Simulation summary

[ωB97X-D3(BJ)] gaseous BCl2, name: boron dichloride: zero-point energy correction = 0.124 eV
[scalar-relativistic Hartree-Fock] single gas-phase pair of neutral Be and Kr atoms, lowest electronic state found, relative to the separate atoms (remark: not checked against measurements): E_int at R = 0.35 Å = 905.3 eV, E_int at R = 0.4 Å = 658.5 eV, E_int at R = 0.45 Å = 482.9 eV, E_int at R = 0.5 Å = 360.2 eV, E_int at R = 0.6 Å = 213.1 eV, E_int at R = 0.7 Å = 136.2 eV